Calculated properties

thermal ALD of Co on Co(0001) from Co(N,N′-dimethylacetamidinate)2, then N2O, doses: 10 Pa for 2 s then 100 Pa for 10 s, with 5 s purges, Me-amd: N,N'-dimethylacetamidinate; a mean-field microkinetic model on optB88-vdW//rev-vdW-DF2 (worse than guessing on published processes) (remark: this model missed its lab check; the model has no sink for the precursor's carbon, so any that stays limits growth; saturation is unsure, as dense layers rebuild the surface; self-limited growth); net Co growth per cycle (400 °C) 4.6 atoms/nm²
thermal ALD of CoSi2 on Si-terminated CoSi2(111) using Co(CH2CHCH2)(CO)3 and then SiH2Cl2, doses: 10 Pa for 2 s then 100 Pa for 10 s, with 5 s purges; a mean-field microkinetic model on rev-vdW-DF2 (worse than guessing on published processes) (remark: this model missed its lab check; growth from the precursor alone may be false; the model has no sink for the precursor's carbon, so any that stays limits growth; saturation is unsure, as dense layers rebuild the surface; unlimited, CVD-like growth from an endless supply of gas, off the film's composition, with solid C favoured; the amount may depend on the film's assumed reach); net Co growth per cycle (400 °C) 19 atoms/nm²; net Si growth per cycle (400 °C) 14 atoms/nm²